According to MS1, the (110) facet of La₅PSe₄ [I4/mmm, tetragonal] (9.0 Å thin film) (remark: doubtful: it includes the strain energy of another functional's geometry) has a surface energy of 0.48 J/m².
According to r2SCAN+D3(BJ), the (112̄0) facet of Ga₄InNAs₄ [R3m, rhombohedral] (7.8 Å thin film) has a surface energy of 0.81 J/m².
According to MACE-MPA-0 (machine-learned potential), the (112̄0) facet of RuO₃ [P6₃22, hexagonal] (7.1 Å thin film) has a surface energy of -0.01 J/m².
At the HSE06 level, the (100) facet of SrTe₂ [I4/mcm, tetragonal] (3.5 Å thin film) shows a surface energy of 0.45 J/m².